low-density a-InGaZnO<sub>4</sub> (5.24 g/cm³) with interstitial H, site mean by HSE06 (relaxed in HSE06) (remark: a learned potential made the glass; not checked against measurements; leaves out levels buried in the valence band, so may be too shallow; some of its traps are shallow in r2SCAN, and may ionise in a larger cell) => filled Kohn-Sham defect level relative to the conduction band minimum (charge -1, as a hydroxyl beside two trapped electrons) -1.26 eV
an O vacancy in amorphous In-Ga-Zn oxide (In:Ga:Zn = 3:2:1), mean over sites by DD-PBE0 (remark: a learned potential made the glass; may be too deep; leaves out levels buried in the valence band, so may be too shallow; some of its traps are shallow in r2SCAN, and may ionise in a larger cell) => filled Kohn-Sham defect level relative to the conduction band minimum (charge 0) -1.84 eV
V_O in amorphous In-Ga-O (In:Ga = 2:1 at. ratio), site mean by DD-PBE0 (remark: a learned potential made the glass; may be too deep; leaves out levels buried in the valence band, so may be too shallow; some of its traps are shallow in r2SCAN, and may ionise in a larger cell) => filled Kohn-Sham defect level relative to the conduction band minimum (charge 0) -1.69 eV
an O vacancy in amorphous In-Ga oxide (In:Ga = 1:2), mean over sites by HSE06 (relaxed in HSE06) (remark: a learned potential made the glass; probably too shallow; leaves out levels buried in the valence band, so may be too shallow; some of its traps are shallow in r2SCAN, and may ionise in a larger cell) => filled Kohn-Sham defect level relative to the conduction band minimum (charge 0) -1.82 eV
O vacancy in amorphous In–Ga–Zn–O with a cation ratio In:Ga:Zn of 4:2:3, site mean by HSE06 (remark: a learned potential made the glass; probably too shallow; leaves out levels buried in the valence band, so may be too shallow; some of its traps are shallow in r2SCAN, and may ionise in a larger cell) => filled Kohn-Sham defect level relative to the conduction band minimum (charge 0) -1.07 eV
an O vacancy holding one H in amorphous In-Zn oxide (In:Zn = 2:1), mean over sites by DD-PBE0 (remark: a learned potential made the glass; not checked against measurements; leaves out levels buried in the valence band, so may be too shallow; some of its traps are shallow in r2SCAN, and may ionise in a larger cell) => filled Kohn-Sham defect level relative to the conduction band minimum (charge -1) -1.11 eV
single hydrogen atom at an oxygen vacancy site in amorphous In-Ga-Zn oxide, cation ratio In:Ga:Zn = 10:1:1, site mean by HSE06 (relaxed in HSE06) (remark: a learned potential made the glass; not checked against measurements; leaves out levels buried in the valence band, so may be too shallow; some of its traps are shallow in r2SCAN, and may ionise in a larger cell) => filled Kohn-Sham defect level relative to the conduction band minimum (charge -1) -0.65 eV
hydrogen interstitial defect in amorphous In-Ga-Zn oxide of metal composition In:Ga:Zn = 1:3:2, site mean by HSE06 (relaxed in HSE06) (remark: a learned potential made the glass; not checked against measurements; leaves out levels buried in the valence band, so may be too shallow; some of its traps are shallow in r2SCAN, and may ionise in a larger cell) => filled Kohn-Sham defect level relative to the conduction band minimum (charge -1, as a hydroxyl beside two trapped electrons) -1.35 eV
interstitial H in amorphous In-Ga-O with an In/Ga atomic ratio of 1/1, site mean by HSE06 (remark: a learned potential made the glass; not checked against measurements; leaves out levels buried in the valence band, so may be too shallow; some of its traps are shallow in r2SCAN, and may ionise in a larger cell) => filled Kohn-Sham defect level relative to the conduction band minimum (charge -1, as a hydroxyl beside two trapped electrons) -1.06 eV
V_O in amorphous Ga-Zn-O (Ga:Zn = 2:1 at. ratio), site mean by HSE06 (relaxed in HSE06) (remark: a learned potential made the glass; probably too shallow; leaves out levels buried in the valence band, so may be too shallow) => filled Kohn-Sham defect level relative to the conduction band minimum (charge 0) -2.36 eV
single hydrogen atom at an oxygen vacancy site in amorphous In-Ga-Zn oxide, cation ratio In:Ga:Zn = 2:1:2, site mean by HSE06 (relaxed in HSE06) (remark: a learned potential made the glass; not checked against measurements; leaves out levels buried in the valence band, so may be too shallow; some of its traps are shallow in r2SCAN, and may ionise in a larger cell) => filled Kohn-Sham defect level relative to the conduction band minimum (charge -1) -0.86 eV
an O vacancy holding one H in amorphous In2O3, mean over sites by HSE06 (remark: a learned potential made the glass; not checked against measurements; only 7 of 21 sites gave a value; leaves out levels buried in the valence band, so may be too shallow; some of its traps are shallow in r2SCAN, and may ionise in a larger cell) => filled Kohn-Sham defect level relative to the conduction band minimum (charge -1) -0.35 eV